{"formula": "the reaction RuOF4(g) + 1/2 chd(g) → Ru(s) + 1/3 C6H6(g) + CF2O(g) + 2 HF(g)", "case": "chd: 1,3-cyclohexadiene", "xc": "RPBE//rev-vdW-DF2", "remark": "this method missed its lab check, putting depositions too far uphill", "electronic energy of reaction [eV]": -2.89, "ΔG_rxn (200 °C, each gas at 1 bar) [eV]": -4.14, "ΔG_rxn (300 °C, each gas at 1 bar) [eV]": -4.38, "ΔG_rxn (400 °C, each gas at 1 bar) [eV]": -4.63}
{"formula": "reaction Ir(CH2CHCHCH2)Cp(g) → Ir(s) + 25/4 C(s) + 11/4 CH4(g)", "xc": "r²SCAN+rVV10//rev-vdW-DF2", "remark": "this method missed its lab check, putting depositions too far uphill", "electronic energy of reaction [eV]": -5.40, "ΔG_rxn (200 °C, each gas at 1 bar) [eV]": -6.39, "ΔG_rxn (300 °C, each gas at 1 bar) [eV]": -6.57, "ΔG_rxn (400 °C, each gas at 1 bar) [eV]": -6.75}
{"formula": "reaction Ni(iPr-dad)2(g) + 4 SiH2Cl2(g) → NiSi2(s) + 4 CH3C(CH2)NH2(g) + 2 SiCl2(g) + 2 C2H4(g) + 4 HCl(g)", "case": "iPr-dad: 1,4-diisopropyl-1,4-diazabutadiene", "xc": "optB88-vdW//rev-vdW-DF2", "remark": "this method missed its lab check, putting depositions too far uphill", "electronic energy of reaction [eV]": 7.06, "ΔG_rxn (200 °C, each gas at 1 bar) [eV]": 1.34, "ΔG_rxn (300 °C, each gas at 1 bar) [eV]": 0.18, "ΔG_rxn (400 °C, each gas at 1 bar) [eV]": -0.96}
{"formula": "reaction 16/3 Al3Sc(s) + [Sc(N(CH3)2)3]2(g) → 4 Al4C3(s) + 4/3 ScH2(s) + 6 ScN(s) + 50/3 H2(g)", "xc": "optB88-vdW//rev-vdW-DF2", "remark": "this method missed its lab check, putting depositions too far uphill", "electronic energy of reaction [eV]": -15.90, "ΔG_rxn (200 °C, each gas at 1 bar) [eV]": -27.44, "ΔG_rxn (300 °C, each gas at 1 bar) [eV]": -28.99, "ΔG_rxn (400 °C, each gas at 1 bar) [eV]": -30.60}
{"formula": "reaction 3/2 Mo(s) + MoCl5(g) → 5/2 MoCl2(s)", "xc": "rev-vdW-DF2", "remark": "this method missed its lab check, putting depositions too far uphill", "electronic energy of reaction [eV]": -3.11, "ΔG_rxn (200 °C, each gas at 1 bar) [eV]": -1.89, "ΔG_rxn (300 °C, each gas at 1 bar) [eV]": -1.65, "ΔG_rxn (400 °C, each gas at 1 bar) [eV]": -1.41}
{"formula": "reaction of TaF5 gas with 5 Al(CH3)3 gas to form solid tantalum, 5 Al(CH3)2F(g) and 5 CH3(g)", "xc": "rev-vdW-DF2", "remark": "this method missed its lab check, putting depositions too far uphill", "electronic energy of reaction [eV]": 7.09, "ΔG_rxn (200 °C, each gas at 1 bar) [eV]": 3.91, "ΔG_rxn (300 °C, each gas at 1 bar) [eV]": 3.33, "ΔG_rxn (400 °C, each gas at 1 bar) [eV]": 2.76}
{"formula": "reaction Ti(N(CH3)2)4(g) + 2 SiH3CH3(g) → TiSi2(s) + 4 CH3NCH2(g) + 4 H2(g) + 2 CH4(g)", "xc": "r²SCAN+rVV10//rev-vdW-DF2", "remark": "this method missed its lab check, putting depositions too far uphill", "electronic energy of reaction [eV]": 4.73, "ΔG_rxn (200 °C, each gas at 1 bar) [eV]": -0.17, "ΔG_rxn (300 °C, each gas at 1 bar) [eV]": -1.05, "ΔG_rxn (400 °C, each gas at 1 bar) [eV]": -1.94}
{"formula": "reaction MoOCl4(g) + 5 SiH3Cl(g) → MoSi2(s) + 2 SiCl2(g) + SiO(g) + 5 H2(g) + 5 HCl(g)", "xc": "optB88-vdW//rev-vdW-DF2", "remark": "this method missed its lab check, putting depositions too far uphill", "electronic energy of reaction [eV]": 4.43, "ΔG_rxn (200 °C, each gas at 1 bar) [eV]": -0.02, "ΔG_rxn (300 °C, each gas at 1 bar) [eV]": -0.87, "ΔG_rxn (400 °C, each gas at 1 bar) [eV]": -1.72}